Calculated properties

With PET-OMAD-S (machine-learned potential), we obtain for MgZn3O4 (Cm) an average volume per atom of 11.8 Å³/atom. With WC, we obtain for cubic diamond (C) (-0.8% isotropic strain within the (001) plane) a calculated band gap of 4.06 eV. In the lab, unstrained C (diamond, Fd-3m) shows a band gap of 5.45 eV (298 K).